{"compound": "F-atom loss on electron ionization of gaseous SiF₃(NCO) (products: SiF₂(NCO)⁺ + F + 2 e⁻)", "method": "CCSD(T)//ωB97X-D3(BJ)", "remark": "not checked against measurements", "E_th (thermochemical, 0 K) [eV]": 15.32}
{"compound": "gas-phase dissociative ionization e⁻ + AlCp → Al⁺ + Cp + 2 e⁻", "method": "CCSD(T)//ωB97X-D3(BJ)", "remark": "not checked against measurements", "E_th (thermochemical, 0 K) [eV]": 9.98}
{"compound": "gas-phase dissociative ionization e⁻ + NbCl4(SMe) → NbCl3(SMe)⁺ + Cl + 2 e⁻", "method": "PBE0-D3(BJ)//ωB97X-D3(BJ)", "remark": "not checked against measurements", "E_th (thermochemical, 0 K) [eV]": 10.40}
{"compound": "gas-phase dissociative electron attachment e⁻ + n-C4H10 → nBu⁻ + H", "system": "parent molecule: butane", "method": "ωB97M-V//ωB97X-D3(BJ)", "remark": "not checked against measurements", "E_th (thermochemical, 0 K) [eV]": 4.31}